Simulation summary

r2SCAN+rVV10 gives a freestanding (110)-oriented rutile TiO2 (P42/mnm) film 2 cation layers thick (bare) (remark: not checked against measurements) a surface stress f along the 2.95 Å cell axis (f > 0 for tension) of 1.65 N/m, a τ⊥ (surface stress normal to the 2.95 Å cell edge, tension positive) of 1.72 N/m and an absolute shear surface stress along the 2.95 Å lattice vector of 0.00 N/m.